Calculated properties

Within r²SCAN+rVV10, a hexagonal WN(0001)/palmierite-type Sr3V2O8(0001) junction (remark: this method failed a lab check: work of separation) is found to have a separation work of 1.09 J/m^2.
a monoclinic Ga2Se3(010)/trigonal Si3N4(10-10) junction was studied in r²SCAN+rVV10, where its separation work equals 1.58 J/m^2, its minimum interfacial distance equals 1.90 angstrom and its interface dipole barrier equals 1.02 eV.